compound; case; functional; remark; result
CH3NHCH adsorbed on the Ni(111) surface; -; rev-vdW-DF2; -; "shortest C–Ni bond length between adsorbate and surface 1.89 Å; shortest N–Ni bond length between adsorbate and surface 1.98 Å; longest carbon-hydrogen bond length in the adsorbate 1.11 Å; longest carbon-nitrogen bond length in the adsorbate 1.48 Å; d(N–H) in the adsorbate 1.03 Å"
adsorbed Ni(CO)4 on clean NiAl(110); intact molecule, surface coverage 1.08 nm^-2; vdW-DF2; "partly dissociated, with a bond stretched by over 18%; at best metastable, as a reacted form is lower in r2SCAN+rVV10"; shortest bond from adsorbate C to surface Ni 1.84 Å
SiCl3CH2CHCH2 adsorbate on Ni-terminated δ-Ni2Si(100) (lattice axes b < a < c); -; rev-vdW-DF2; -; "shortest C–Ni bond length between adsorbate and surface 2.05 Å; shortest Cl–Ni bond length between adsorbate and surface 2.30 Å; longest C-C bond length in the adsorbate 1.52 Å; d(C–Si) in the adsorbate 1.86 Å; longest silicon-chlorine bond length in the adsorbate 2.10 Å"